DFT results

A defect pair of a silicon-on-carbon antisite and a substitutional phosphorus impurity at the carbon site (Si_{C}–P_{C}) in 4H-silicon carbide (4H polytype, charge +1, Cs symmetry, local vibrational mode: the 2nd highest of 3, in a phonon gap) was studied in RPBE at r2SCAN's lattice (remark: its lab check passed, but had no case like this), where its ν_harm equals 667 cm^-1. Within rev-vdW-DF2//r2SCAN+rVV10, the reaction SiH2Cl* → SiH2* + Cl* (further dissociation; following SiH2Cl2 → SiH2Cl* + Cl*; the grafted Si is bonded to three Ta of the surface) on Ta(110) surface, no adsorbates or surface termination groups (1.23 nm² surface cell) (remark: not checked against measurements; its electronic state is in doubt) is found to have an activation barrier of 0.38 eV. Within r2SCAN on HSE06 geometries, a substitutional iridium impurity at the titanium site (Ir_{Ti}) in tetragonal strontium titanate (charge +1, spin 1, about C1 symmetry, nucleus: Ti with 6 O at 1.86 to 2.11 Å, 3.99 Å from the atom with the most spin, mean of 2 alike) (remark: some of the distortion may be the host's own) is found to have an integrated spin magnetization in the atom's Voronoi volume of 0.000 electrons. The etch step *GaF2 + HCl(g) → *GaF2-Cl + H (on 1 O) (HCl splitting its H-Cl bond) on fluorinated β-Ga₂O₃(010) with 2.9 terminal and 8.7 bridging F per nm² (at a site with one Ga that starts bonded to F at 1.75, F at 1.99, O at 1.87, O at 1.87 and O at 2.05 Å, 1.37 nm² cell) was studied in transition-state theory on RPBE//r2SCAN+rVV10 (remark: not checked against measurements; the surface is metastable, as it has a lower form), where its log10(r/s⁻¹) for barrier crossing per vacant site from the gas at 1 Torr and 25 °C equals -6.4, its log10(r/s⁻¹) for barrier crossing per vacant site from the gas at 1 Torr and 250 °C equals -2.7 and its log10(r/s⁻¹) for barrier crossing per vacant site from the gas at 1 Torr and 600 °C equals -0.7. Within r2SCAN+rVV10, OH adsorbed on fluorinated rutile GeO2(110), with 5.6 terminal F and 5.6 bridging F per nm² (coverage 0.93 per nm², intact) is found to have an E_def,surf of 0.02 eV, an adsorbate deformation energy of 0.00 eV, an interaction energy of the strained adsorbate and surface in the distortion/interaction analysis of -0.34 eV, a nonlocal dispersion component of E_ads of -0.09 eV, an adsorption-induced change in zero-point energy of 0.05 eV and a harmonic wavenumber of the highest-frequency adsorbate mode of 3670 cm^-1. Within DFT (PBEsol), Mg transport along the Σ9 (114)[1-10] symmetric tilt GB in bcc Mo (remark: the same calculation in r2SCAN missed its lab check) is found to have an E_m of the Mg–vacancy complex on Mo sites, ∥ [1-10] of 2.38 eV, an E_m of the Mg–vacancy complex on Mo sites, ∥ [22-1] of 2.52 eV and an activation energy for migration of the Mg interstitial or interstitialcy along [22-1] of 2.24 eV. a N_3≡Al configuration, Al substituting for the dangling-bond Si, near the interface of Si₃N₄ on the polar Al₀.₂₅Ga₀.₇₅N faces (depth 1.0 Å in a-Si₃N₄ from interface 2 with the N face (000-1) of Al₀.₂₅Ga₀.₇₅N) was studied in r2SCAN meta-GGA (remark: one site in one model; not checked against measurements), where its passivation reaction energy (negative if exothermic) exchanging atoms with fcc Al and Si (Fermi level at mid-gap of Al0.25Ga0.75N) equals -0.80 eV. a single O adatom on the Mg(0001) surface was studied in r2SCAN+rVV10, where its shortest distance to an Mg atom at the transition state of the lowest-barrier hop equals 1.91 Å, its saddle-point height over the outermost atom of the clean surface, lowest-energy hopping path equals 0.34 Å and its absolute value of the Hirshfeld-projected spin moment on the adatom, easiest-hop TS equals 0.00 Bohr magnetons. Within r2SCAN + T-matrix and Boltzmann transport, a substitutional lead impurity at the indium site (Pb_{In}) in bixbyite indium oxide (In site with C2 symmetry, charge state +1, free-carrier scattering neglected, defect concentration 1 × 10²⁰ cm⁻³) (remark: this method missed its lab check on dopants that give free carriers; the defect's scattering is probably a little low) is found to have a κ_ph at T = 200 K of 20.3 W/m·K, a κ_ph at T = 400 K of 9.10 W/m·K and a κ_ph at T = 600 K of 6.11 W/m·K. The reaction Si-N-H* + Ti(NMe2)4 → Si-N-Ti(NMe2)3* + HNMe2 (next cycle's ligand exchange; following N-H* + SiCl4 → N-SiCl3* + HCl and then N-SiCl3* + NH3 → N-SiCl2(NH2)* + HCl and then N-SiCl2(NH2)* + NH3 → N-SiCl(NH2)2* + HCl and then N-SiCl(NH2)2* + NH3 → N-Si(NH2)3* + HCl; the grafted Si is bonded to one NH of the surface) on NH₂/NH-terminated β-Si₃N₄(0001) (6.0 and 6.0 nm⁻², respectively) (1.50 nm² supercell) was studied in HSE06-D3(BJ)//r2SCAN+rVV10, where its theoretical HOMO–LUMO gap of the thin slab before reaction (including surface states) equals 4.11 eV, its ε_HOMO of the starting slab relative to the vacuum level equals -4.96 eV, its energy of the slab's lowest unoccupied state relative to the vacuum level before reaction equals -0.84 eV, its theoretical thin-slab band gap including surface states at the transition state equals 3.82 eV, its theoretical final-state band gap E_g of the thin slab (with surface states, without any gas-phase product) equals 4.13 eV and its ε_HOMO of the product slab relative to the vacuum level after removal of any volatile product equals -5.02 eV. Within PBEsol on HSE06 geometries, a defect pair of an oxygen self-interstitial and a substitutional hafnium impurity at the zirconium site (Oᵢ–Hf_{Zr}) in monoclinic zirconia (charge +1, spin 1/2, about C1 symmetry, nucleus: Zr with 8 O at 2.07 to 2.58 Å, 2.58 Å from the atom with the most spin) (remark: this charge is never the stable one; the isotropic part lacks core polarization) is found to have an anisotropic component (A∥ − A_iso)/2 of the ⁹¹Zr hyperfine tensor of 0.06 MHz. Within optB88-vdW//rev-vdW-DF2, SiH₂Cl₂* → SiHCl₂* + H* on Si-terminated C54-TiSi₂(111) with 15.4 F/nm² preadsorbed (surface cell area 1.36 nm²) (remark: the same calculation in rev-vdW-DF2 missed its lab check on clean surfaces' barriers; the surface itself rearranges; the layer rearranges into a lower form than its reference; the layer has a lower arrangement that the search missed; counts from the reactant's rearranged layer; may include a further rebuilding of the surface) is found to have an intrinsic activation energy of the surface step, from the adsorbed reactant of 1.50 eV. The reaction OH(surface) + 1/2 Br2(g) → Br(surface) + 1/2 O2(g) + 1/2 H2(g) on GaN(10-10) terminated by one OH per top Ga and one H per top N, after OH→Br substitution of 4.1 per nm² (0.99 nm² surface cell) was studied in RPBE//r2SCAN+rVV10 (remark: not checked against measurements), where its avg. reaction energy, zero to current coverage equals 1.50 eV. Within r2SCAN meta-GGA, interstitial scandium diffusion in tungsten mononitride in #221 (remark: a structure wasn't relaxed in its final electronic state) is found to have a scandium Bader net charge in the minimum-energy state of 1.73 e, a μ(Sc) in the lowest-energy state of 0 Bohr magnetons, a relaxation volume Ω_rel of the lowest-energy state of 9.5 Å³ and a nearest scandium-nitrogen separation in the lowest-energy state of 2.10 Å. The reaction O-SiMe2(NMe2)* + H2O → O-SiMe2(OH)* + HNMe2 (co-reactant's ligand exchange; following O-H* + SiMe2(NMe2)2 → O-SiMe2(NMe2)* + HNMe2; the grafted Si is bonded to one O of the surface) on non-crystalline SiO₂ with 4.1 surface OH per nm² (1.45 nm² surface cell) was studied in r2SCAN+rVV10 (remark: this method missed its lab check on barriers; a higher saddle may lie on the way; one patch of a glass that a learned potential made; the saddle covers only a later part of the step; the saddle covers only part of the step), where its reverse reaction barrier relative to the adsorbed product state equals 0.87 eV. An O atom (bonded to 1 H at 0.97 Å and 2 Si at 1.77 to 1.80 Å; bonded to the added H; 0.9 Å into the amorphous SiO2 from the interface at the Si face (0001) of 4H-SiC) at interstitial H (charge +1; 1.4 Å into the amorphous SiO2 from the interface at the Si face (0001) of 4H-SiC) in a stack of 4H-SiC with a nitrided SiO₂ dielectric on its polar faces was studied in PBEsol ΔSCF on HSE06 geometries (remark: atoms' shifts narrowly missed their lab check; one small model of the interface), where its ΔBE(O 1s) vs. the interior mean of defect-free amorphous SiO₂ equals 2.54 eV, its initial-state term of the O 1s XPS chemical shift, measured from the mean peak position within the amorphous SiO₂ layer of the model without the defect equals 3.01 eV and its O 1s final-state shift, referenced to the mean peak position in the interior of the pristine amorphous SiO₂ equals -0.47 eV. Within r2SCAN meta-GGA, an O atom (bonded to 2 In and 2 Zn at 1.97 to 2.22 Å) in amorphous In-Ga-Zn oxide (In:Ga:Zn = 5:1:6) (defect-free, quenched sample 5) (remark: such values missed their lab check; a learned potential made the glass) is found to have a ¹⁷O quadrupolar coupling constant C_Q of 2.99 MHz and a quadrupolar asymmetry of 0.73. Within ωB97M-V/C-PCM//B3LYP-D4, aqueous-phase scission of the germanium–silicon bond in Ge(SiH₃)(OH)F-SiH₃ (a molecular model for SiGe) by the F⁻ ion (3 additional explicit water molecules, 1 M etchant, associative mechanism) (remark: this method missed its lab check; B3LYP-D4 and ωB97M-V disagree, so the saddle may be misplaced; ωB97M-V's barriers for Ge and SiGe are far above those from measured etch rates) is found to have a Δ‡G at 25 °C (greatest increase from the reactants or any preceding local minimum) of 121.0 kJ/mol and a common logarithm of the transition-state theory (TST) rate per bond per second in 1 molar etchant at 25 °C of -8.4. The reaction Si-O + HCl → Si-Cl + H-O of one molecule with one Si-O bond in HfSiO₄ glass (averaged over 2 representative bonds) was studied in r2SCAN on r2SCAN+rVV10 geometries (remark: barely checked against measurements; a learned potential made the glass; probably about 0.2 eV too low, to judge by coupled cluster on molecules; the search is unsure in glasses with a metal; many such bonds gave no path; the molecule may have easier ways to react; at some sites the attacked bond doesn't fully break; at some sites it includes the molecule's move from another atom, where it may react more easily), where its activation energy relative to the molecule's lowest-energy state next to the bond equals 1.31 eV. The recoil ejection of Hf from the surface of hydroxylated monoclinic HfO2(001), with 7.6 bridging OH per nm², then modified (OH replaced by F: 5.7 per nm²) (Hf pushed directly away from the surface along its normal, 4 Hf-O and 2 Hf-F bonds holding it, 1.16 Å beneath the uppermost atom, 1.06 nm² cell at 0 K) was studied in r2SCAN molecular dynamics (remark: not checked against measurements; may be off, as the trajectory didn't conserve energy well; it passes close to another atom), where its recoil energy threshold for removal of Hf as HfF₂O equals 20.9 eV. Within harmonic transition-state theory on RPBE//rev-vdW-DF2, the surface reaction SiH₃N(CH₃)₂* → SiH₂N(CH₃)₂* + H* on silicon-terminated CoSi₂(111) precovered with 1.3 iPr-amd/nm² (1.49 nm² cell, iPr-amd: N,N'-diisopropylacetamidinate) (remark: any barrier to entering the layer is left out; may be too fast, as any rise to the separated fragments isn't counted) is found to have a log10 of the unblocked reaction probability per gas-surface encounter at 300 °C (no blocking by the layer) of -25.6. ZrO₂ in the polar orthorhombic (Pca2₁) phase with anion-site N (3.12%) and compensating vacancies on 1.56% of the O sites ((001) orientation, 0% equibiaxial strain, Zr₃₂O₆₁N₂ simulation cell, homogeneous P reversal via polar/spacer layer role exchange) was studied in DFT (PBEsol) (remark: the same calculation in r2SCAN+rVV10 missed its lab check; real films switch at far lower fields), where its intrinsic coercive field from the maximum slope of the switching path, forward equals 9.3 MV/cm and its backward-switching intrinsic E_c, from the steepest gradient of the energy–polarization path equals 5.0 MV/cm. an O vacancy with 2 H added, near the interface between amorphous SiO₂ and the amorphous InGaZnO₄ beneath it (model 2) (3.2 Å from interface 1 on the amorphous InGaZnO₄ side) was studied in HSE06 hybrid DFT (remark: one site in one model; the defect moves or rebonds away from this site; a lower state of another sort isn't counted; an unsure charge correction; a lower structure may be missing; the passivant doesn't stay bonded at the defect; its depth differs with its charge; not checked against measurements), where its −ΔE for the capture of 2 free H atoms, with q = +2 before and after capture equals 4.94 eV. Within ωB97M-V/SMD//B3LYP-D4, the aqueous cleavage of the Si-Ge bond of SiH-Ge at a corner of a ten-atom cage cut from silicon and capped with H, as on a (111) face, with Si elsewhere (a cluster model of SiGe) by water (+3 explicit H2O, pure H2O, direct, no adduct, not the lowest path found) (remark: this method missed its lab check; rough, as a constrained structure stands in for a saddle; ωB97M-V's barriers for Ge and SiGe are far above those from measured etch rates) is found to have a Δ‡G at 25 °C (greatest increase from the reactants or any preceding local minimum) of 127.4 kJ/mol. the reaction AlH(Cp)* → AlH* + (Cp)* on Al/Ru-terminated RuAl(110) was studied in harmonic transition-state theory on RPBE//rev-vdW-DF2, where its log₁₀(k_−1/s⁻¹), reverse step, per site with θ = 1 for each reacting adsorbate, T = 300 °C equals 9.2. Within B3LYP-D4/C-PCM, the 2nd TS for Zr-O cleavage with HF₂⁻(aq) as the etching species and the Zr(OH)F₂-OZr(OH)₃ cluster standing in for ZrO₂ (3 further explicit waters, etchant at 1 mol/L, a path on which the metal first binds the new group; at this point: Zr-F forms, Zr-O breaks and H transfer) is found to have a r(Zr–O_leaving) of 2.155 Å, an imaginary frequency magnitude of 95 cm^-1, a d(Zr–F) of the forming bond of 3.089 Å and an angle of the bond being formed to the leaving-group bond of 63 °. Within PBE0-D4//rev-vdW-DF2, solid C6H12BNO3 (SMILES C1C[N+]23CCO[B-]2(O1)OCC3) (molecular crystal, space group Pca21, 4 formula units per primitive cell) (remark: the same calculation in rev-vdW-DF2 missed its lab check on differences between like compounds; melting and decomposition are ignored; the molecule's bonding changes as it leaves the crystal) is found to have a log10 vapour pressure (Pa) at 25 °C of -3.2, a log10 vapour pressure (Pa) at 150 °C of 2.2, a log10 vapour pressure (Pa) at 200 °C of 3.6, a log10 vapour pressure (Pa) at 250 °C of 4.7 and a temperature at which the vapour pressure of the solid reaches 1 Torr of 420 K. HF₂⁻-induced rupture of the Si–Si bond in the model SiGe cluster Si(OH)₃-Si(GeH₃)₃ in water (3 additional explicit water molecules, 1 M etchant, associative mechanism) was studied in PBE0-D3(BJ)/SMD//B3LYP-D4 (remark: this method missed its lab check; the vibrations don't confirm a saddle), where its ΔG‡ of TS2 (Si–Si scission, 25 °C) measured from the separated reactants equals 38.5 kJ/mol. Within rev-vdW-DF2, the SiH(a) → H(a) + Si(a) dissociation step on the Rh(100) facet (remark: this method missed its lab check; the saddle is mainly another motion than the bond's breaking) is found to have an intrinsic activation energy of the surface step, from the adsorbed reactant of 0.55 eV. the reaction CuI* → Cu* + I* on Al-terminated θ-CuAl₂(001) precovered with 6.2 C₂H₅ per nm² (surface cell area 1.46 nm²) was studied in optB88-vdW//rev-vdW-DF2 (remark: this method puts whole depositions too far uphill; the surface itself rearranges; the layer rearranges into a higher form than its reference, and a lower one may exist; the layer rearranges into a lower form than its reference; an adsorbed atom has sunk below the surface; the layer has a lower arrangement that the search missed), where its reaction energy with each species adsorbed separately equals -0.13 eV. Within transition-state theory on rev-vdW-DF2, a single hafnium adatom on bare TiN(111) ending in Ti (remark: the same calculation in r2SCAN+rVV10 missed its lab check on barriers; the search for paths was incomplete; the program warned about an electronic state; only a scale, as the barrier is under 3 kT) is found to have a hopping rate per path in the easiest direction at 400 °C of 8.9e+10 s⁻¹. Within RPBE//rev-vdW-DF2, the reaction Co(EtCp)2(g) + 5/3 (CH3)2NNH2(g) → Co(s) + 7 C2H4(g) + 10/3 HCN(g) (remark: this method missed its lab check, putting depositions too far uphill) is found to have an electronic reaction energy ΔE_r of 4.57 eV, a reaction Gibbs energy at 200 °C with all gaseous species at partial pressures of 1 bar of -2.25 eV, a reaction Gibbs energy at 300 °C with all gaseous species at partial pressures of 1 bar of -3.51 eV and a reaction Gibbs energy at 400 °C with all gaseous species at partial pressures of 1 bar of -4.76 eV.